AFQMC gives NaN3 (R-3m) an energy of cohesion of 3.938 eV per atom.

LDA predicts that BAlAs2 (Pmm2, No. 25) (biaxial ε∥ = -1.5%, (001) plane) has a volume of 17.2 Å^3/atom.